At the r²SCAN+rVV10 level, an N atom (bonded to 2 C and Hf; one of 3 alike) of intact adsorbed Hf(NMe2)4 on aminated monoclinic HfO2(001), with 3.8 bridging NH2 and 3.8 bridging OH per nm² (coverage 0.95 per nm²) (remark: the surface is metastable, as it has a lower form; at best metastable, as a reacted form is lower) shows a minimum bond distance r_min(N–C) of 1.44 Å, a longest N-C bond distance of 1.46 Å, a nitrogen–hafnium bond length of 2.07 Å and a height relative to the topmost heavy atom of the surface before adsorption of 3.1 Å.